formula & space group & theory & remark & E_mix (ref. Pb₂Ta₂O₇ and Cd₂Ta₂O₇, both Fd3̄m) [meV per atom] \\
\hline
cadmium lead tantalum oxide CdPb₃Ta₄O₁₄ & #166 & LC-ωPBE & doubtful: it includes the strain energy of another functional's geometry & -29.09 \\